Simulation summary

crystal & symmetry & system & theory & remark & result & experiment \\
\hline
TiSiC2 & R3m & (11-20) surface, 9.5 Å film & DFT-LDA & - & ionisation energy 4.22 eV & - \\
InGaSe₂ & P3m1, trigonal & Ge_Ga defect (site 4 of 4), 25% Ge & HSE03 & doubtful & total spin magnetic moment of the cell 0.041 Bohr magnetons; largest on-site spin moment 0.011 Bohr magnetons & - \\
BaS3 & P-421m & neutral Ba vacancy, 32-atom cell, S-rich & DFT-LDA & doubtful: it includes the strain energy of another functional's geometry & formation energy E_f 1.31 eV & - \\
CoNiSi₄ (101) surface & P4/mmm, tetragonal & 6.2 Å film & GGA-PBE & - & γ_surf 1.24 J/m2 & - \\
FeNi3B4 & Pm & - & GGA-PBEsol & - & density of states within about 0.4 eV of the Fermi energy 0.423 states/eV per atom; near-EF spin polarization -7.17 %; largest on-site spin moment 0.593 Bohr magnetons & - \\
In₄AlN₂Sb₃ (112̄0) surface & R3m, rhombohedral & 8.3 Å film & GGA-PBEsol & doubtful: it includes the strain energy of another functional's geometry & γ_surf 0.22 J/m2 & - \\
Ga₈Se₅Te₂S & - & 2D slab & r²SCAN & - & average electron effective mass 0.20 m_e & - \\
CdHg₃I₈ & Pmm2, orthorhombic & - & PBE+D3(BJ) & - & formation enthalpy -0.63 eV/atom & - \\
Ta₂NbRu₃ (110) surface & P4/mmm, tetragonal & 4.3 Å film & PET-OMat-S (machine-learned potential) & - & γ_surf 2.25 J/m2 & - \\
InGa₃AsPSb₂ (010) surface & Cm, monoclinic & 4.2 Å film & r²SCAN & - & ionisation energy 5.25 eV & - \\
wurtzite AgBr & P63mc & (11-20) surface, 4.4 Å film & r²SCAN & - & EA 3.51 eV & AgBr (Fm-3m): electron affinity = 3.5 eV \\
GeSb₂Se₂Te₂ & R3m, rhombohedral & 2D slab, 1 layer & DFT-LDA & doubtful & EA 4.20 eV & - \\
ScBi₂SbTe₆ & Cm, monoclinic & 2D slab, 2 layers & PBE+D3(BJ) & doubtful & average electron effective mass 0.18 m_e & - \\
β-Si₃N₄ (0001) surface & P6₃/m, hexagonal & 4.4 Å film & r2SCAN+D3(BJ) & doubtful: it includes the strain energy of another functional's geometry & γ_surf 3.37 J/m2 & Si3N4 (phase not stated): mean surface energy = 1.8 J/m² (powder, clean, not oxidised) \\
Ca₂Y₂CAs₂ & P6̄m2, hexagonal & Se_As defect, 25% Se & GGA-PBE & doubtful & density of states within about 0.4 eV of the Fermi energy 0.338 states/eV per atom & - \\
Si & I4₁/amd, tetragonal & neutral Siᵢ defect, under +1% of biaxial strain in the (001) plane, 32-atom cell, from the pure elements & GFN1-xTB (tight binding) & - & formation energy E_f 3.48 eV & - \\
HfTaNbC₃ & Imm2, orthorhombic & neutral V_Nb defect, 30-atom cell & rev-vdW-DF2 & - & density of states within about 0.4 eV of the Fermi energy 0.258 states/eV per atom & - \\
TaMo₂ (110) surface & Fmmm, orthorhombic & 3.9 Å film & EAM (force field) & - & γ_surf 2.53 J/m2 & - \\
SnHfO3 & R-3 & sheet, 2 layers & r2SCAN+rVV10 & - & ionisation energy 5.25 eV & - \\
TaPtSi₂ (100) surface & Pmn2₁, orthorhombic & 3.5 Å film & revPBE & - & density of states within about 0.2 eV of the Fermi energy 0.835 states/eV per atom & - \\
Cu₂CoO₃ (100) surface & Pmmn, orthorhombic & 7.6 Å film & GGA-PBE & not the ground state & net magnetic moment μ 0.44 μB per atom & - \\
Sb2Te3 & R-3m & sheet, 2 layers & HSE & - & EA 4.24 eV & - \\
SiO₂ & P6₃22, hexagonal & neutral Oᵢ defect, 36-atom cell, O-rich & GGA-PBEsol & doubtful: the cell's symmetry or starting geometry may have kept it from a lower structure & formation energy E_f 3.31 eV & - \\
Al₂PAs & R3m, rhombohedral & - & GGA-PBE & - & average electron effective mass 0.33 m_e & - \\